Within RPBE at r2SCAN's lattice, the C-S pair (C_N–S_N) in aluminum nitride (charge +1, Cs symmetry, local vibrational mode: the only one, in a phonon gap) (remark: its lab check passed, but had no case like this) is found to have a mode frequency (harmonic) of 591 1/cm. Within r2SCAN+rVV10, a gain peak (mostly the bend of OH bonded to Si) in the infrared difference spectrum (after less before, reacting groups only, field normal to the surface, 20 cm-1 line width) of the step O-H* + Si(nPr)(OMe)3 → O-Si(OMe)3* + C3H8 on amorphous SiO2 with 4.1 OH per nm² (1.5 nm² cell) (remark: such values missed their lab check in r2SCAN+rVV10; one small patch, and a learned potential made the glass; the product may have lower forms) is found to have a harmonic normal-mode frequency of 1196 1/cm. Within rev-vdW-DF2, the band of the symmetric C-H stretch of CH3 bonded to O (2 modes per cell) at the reacting site after the step O-H* + SiPh(OMe)3 → O-SiPh(OMe)2* + MeOH on hydroxylated α-Al2O3(0001) (15.3 bridging OH/nm²) (1.4 nm² cell) (remark: such values missed their lab check in r2SCAN+rVV10; the product may have lower forms) is found to have an intensity-weighted ⟨ν̃_harm⟩ of 2914 1/cm. Within DFT (PBEsol), the band of the skeletal bend at CH bonded to two C and Cu (2 modes per cell) at the reacting site after the step RuCp2 → Ru(C5H5)* + C5H5* on uncovered (111) face of copper (0.9 nm² cell) (remark: such values missed their lab check in r2SCAN+rVV10; the product may have lower forms) is found to have an intensity-weighted ⟨ν̃_harm⟩ of 580 1/cm. Within r2SCAN+rVV10, the band of the bend of BH bonded to B and Si (the higher in wavenumber of 2 such; one mode per cell) at the reacting site after the step Si-H* + B2H6 → Si-B2H5* + H2 on Si(100)-(2×1)-H phase with all dimers doubly occupied as H–Si–Si–H (1.2 nm² cell) (remark: the product may have lower forms) is found to have a harmonic normal-mode frequency of 1008 1/cm. Within r2SCAN+rVV10, the band of the rock of CH3 bonded to N (mixed with the antisymmetric deformation of CH3 bonded to N; the highest in wavenumber of 4 such; 2 modes per cell) at the reacting site after the step N-H* + Hf(NMe2)4 → N-Hf(NMe2)3* + HNMe2 on a-Si3N4 surface (4.3 NH2 nm⁻², 4.3 NH nm⁻²) (1.2 nm² cell) (remark: such values missed their lab check in r2SCAN+rVV10; one small patch, and a learned potential made the glass; the product may have lower forms) is found to have an intensity-weighted ⟨ν̃_harm⟩ of 1274 1/cm. A gain peak (mostly the symmetric stretch of H bonded to Mo and Si) in the infrared difference spectrum (after less before, reacting groups only, field normal to the surface, 20 cm-1 line width) of the step SiH2Cl2 → SiH2Cl* + Cl* on bare Mo(110) (1.1 nm² cell) was studied in r2SCAN+rVV10 (remark: such values missed their lab check in r2SCAN+rVV10; the product may have lower forms), where its harmonic normal-mode frequency equals 1547 1/cm. The band of the antisymmetric C-H stretch of CH3 bonded to Pt (6 modes per cell) at the reacting site after the step Pt(MeCp)Me3 → C9H15Pt* + H* (Pt(MeCp)Me3 dissociates at a C-H bond of the ring's methyl) on bare Ir(111) (1.0 nm² cell) was studied in r2SCAN+rVV10 (remark: such values missed their lab check in r2SCAN+rVV10; the product may have lower forms), where its intensity-weighted ⟨ν̃_harm⟩ equals 3124 1/cm, its Morse-corrected vibrational frequency equals 2994 1/cm and its vibrational wavenumber in the harmonic approximation with hydrogen exchanged for deuterium equals 2317 1/cm. N on As's site next to Si on Ga's site in zinc-blende GaAs in F-43m (charge -1, Cs symmetry, local vibrational mode: the 3rd highest of 5) was studied in RPBE at r2SCAN's lattice, where its harmonic vibrational frequency (64-site supercell, single k-point) equals 326 1/cm. Within HSE06 at r2SCAN's lattice, the P-N pair (P_N–N_i) in gallium(III) nitride (charge -1, C1 symmetry, local vibrational mode: the 2nd highest of 3 found about its light atoms, in a phonon gap) (remark: its lab check passed, but had no case like this) is found to have a mode frequency (harmonic) of 403 1/cm. Within rev-vdW-DF2, the band of the in-plane vibration of H bonded to three Rh (the lower in wavenumber of 2 such; one mode per cell) at the reacting site before the step NMe2* + H* → HNMe2 (earlier: HNMe2 dissociates at a bond to H) on uncovered (111) face of rhodium (1.0 nm² cell) (remark: such values missed their lab check in r2SCAN+rVV10) is found to have a harmonic normal-mode frequency of 698 1/cm. The band of the torsion of OH bonded to Hf (mixed with the antisymmetric Hf-O stretch of OH bonded to two Hf; the lower in wavenumber of 2 such; one mode per cell) on amorphous HfO2 surface model (OH coverage = 6.7 nm⁻²) (1.2 nm² cell) was studied in r2SCAN+rVV10 (remark: such values missed their lab check in r2SCAN+rVV10; one small patch, and a learned potential made the glass; less sure, as it couples to atoms that were held), where its harmonic normal-mode frequency equals 382 1/cm. Within RPBE, B on Ge's site next to interstitial F in diamond-cubic Ge in Fd-3m (at the measured lattice, charge 0, Cs symmetry, local vibrational mode: the 3rd highest of 4) is found to have a harmonic vibrational frequency (64-site supercell, single k-point) of 559 1/cm. Be on In's site next to O on P's site in zinc-blende InP in F-43m (charge +2, Cs symmetry, local vibrational mode: the 3rd highest of 8 found about its light atoms, an asymmetric P-Be-P stretch) was studied in RPBE at r2SCAN's lattice, where its harmonic vibrational frequency (64-site supercell, single k-point) equals 599 1/cm. Within RPBE at r2SCAN's lattice, O on As's site next to a vacancy of Al in zinc-blende AlAs in F-43m (charge -2, C3v symmetry, local vibrational mode: the 3rd highest of 4, in a phonon gap) (remark: its lab check passed, but had no case like this) is found to have a harmonic vibrational frequency (64-site supercell, single k-point) of 265 1/cm. Within PBEsol at r2SCAN's lattice, the B-F pair (B_Mg–F_O) in magnesia (charge +2, Cs symmetry, local vibrational mode: the highest of 4) (remark: its lab check passed, but had no case like this) is found to have a mode frequency (harmonic) of 1156 1/cm. The C-vacancy pair (C_S–V_S) in 2H-molybdenum(IV) sulfide in P6_3/mmc, hexagonal (2H polytype, at the measured lattice, charge -1, Cs but nearly C3v symmetry, local vibrational mode: the 2nd highest of 3) was studied in HSE06 hybrid DFT, where its mode frequency (harmonic) equals 718 1/cm. Within r2SCAN+rVV10, the band of the symmetric C-H stretch of CH3 bonded to Al (the lower in wavenumber of 2 such; one mode per cell) at the reacting site before the step AlMe2* → AlMe* + Me* (earlier: AlMe3 monomer dissociates at its bond to Me) on a-InGaZnO4, bare surface (1.2 nm² cell) (remark: such values missed their lab check in r2SCAN+rVV10; one small patch, and a learned potential made the glass) is found to have a harmonic normal-mode frequency of 2945 1/cm, a Morse-corrected vibrational frequency of 2813 1/cm and a vibrational wavenumber in the harmonic approximation with hydrogen exchanged for deuterium of 2114 1/cm. The band of the C-H stretch of CH2 bonded to C and three Ru (the higher in wavenumber of 2 such; one mode per cell) at the reacting site after the step ZnEt* → Zn* + Et* (earlier: ZnEt2 dissociates at its bond to Et) on uncovered (0001) face of ruthenium (1.0 nm² cell) was studied in DFT (PBEsol) (remark: such values missed their lab check in r2SCAN+rVV10; the product may have lower forms), where its harmonic normal-mode frequency equals 2207 1/cm. The N-Si pair (N_O–Si_Y) in cubic yttrium(III) oxide (charge +1, C1 symmetry, local vibrational mode: the 4th highest of 5) was studied in r2SCAN meta-GGA (remark: its lab check passed, but had no case like this), where its mode frequency (harmonic) equals 710 1/cm, its harmonic frequency with the defect's ²⁸Si replaced by ³⁰Si equals 707 1/cm, its ν̃_harm (¹⁴N → ¹⁵N at the defect's N) equals 700 1/cm and its harmonic vibrational frequency with ¹⁸O substituted for ¹⁶O at an O site 1.69 Å from the defect Si atom equals 695 1/cm. The band of the O-H stretch of weakly hydrogen-bonded OH bonded to Hf and two La (one mode per cell) at the reacting site after the step O-HfCl3* + H2O → O-HfCl2(OH)* + HCl (earlier: HfCl4 binds at O-H and loses Cl as HCl) on hydroxylated hexagonal La2O3(0001) with 10.0 × 10¹⁴ OH per cm² (1.2 nm² cell) was studied in DFT (PBEsol) (remark: such values missed their lab check in r2SCAN+rVV10; one of several forms of this termination; the product may have lower forms), where its harmonic normal-mode frequency equals 3569 1/cm. Within PBEsol at r2SCAN's lattice, a H interstitial defect (H_i) in zinc(II) selenide (charge -1, C2v symmetry, local vibrational mode: the 2nd highest of 3) (remark: the structure may be metastable in r2SCAN) is found to have a harmonic vibrational frequency (64-site supercell, single k-point) of 1022 1/cm.